crystal & space group & system & functional & remark & result \\
\hline
perovskite-phase SrZrO$_{3}$ with 1 aluminum substituted for zirconium and 1 hydrogen interstitial for every 8 formula units & - & energetically preferred among sampled configurations, mechanically free, P1 structure & r2SCAN+rVV10 & not checked against measurements & effective coordination number of Zr 5.9; largest deviation of Zr from its ideal lattice site 0.10 Å; mean bond distance around Al 1.960 Å; d$_{min}$ of Al bonds 1.925 Å; effective coordination number of Al 6; largest deviation of Al from its ideal lattice site 0.02 Å \\
amorphous In-Ga-Zn oxide (In:Ga:Zn = 2:1:2) & - & In atom (with a share of the trapped electrons; neighbours O at 2.05, 2.21 and 2.22 Å; nearest metal Zn at 2.71 Å; 3.73 Å from the defect) at interstitial H (charge -1; as a hydroxyl; nearest metals In at 2.7 Å, Zn at 2.7 Å, Zn at 2.7 Å, Ga at 2.9 Å and Zn at 3.0 Å) & r2SCAN ΔSCF & not checked against measurements; a learned potential made the glass; metals trap two of the electrons, and in HSE06 such forms are almost never as stable as charge +1; includes a lasting rearrangement of the glass; without the cell's charged background, about 0.2 eV higher per unit of positive charge & In 3d core-level shift (CLS) from the mean In binding energy in the pristine film -0.34 eV \\
cubic Al$_{2}$Au & No. 225 & freestanding 1.7-nm-thick (100)-oriented thin film, conduction along [011] at 300 K, 11 layers of atoms, each face ending in aluminum & DFT (r2SCAN) & not checked against measurements & width-normalised Sharvin conductance G$_{Sh}$/W 14.7 G₀/nm; Sharvin conductance per unit area 0.670 ×10¹⁵ S/m²; ballistic conductance per area normalized to the bulk value 0.940; conductivity normalised by its bulk value at the same constant τ 0.812 \\
monoclinic HfO$_{2}$(001)/amorphous SiO$_{2}$ stack & - & O atom (bonded to 1 Si at 1.57 Å and 1 Hf at 2.00 Å with an angle of 152°; 3.1 Å from the defect's centre; 1.5 Å into the amorphous SiO2 from the interface) at an O vacancy with added 2 H (charge -2; 1.2 Å into the monoclinic HfO2 from the interface) in a stack & HSE06 ΔSCF & atoms' shifts narrowly missed their lab check; one small model of the interface & change in the same atom's O 1s binding energy on introducing the defect -0.72 eV \\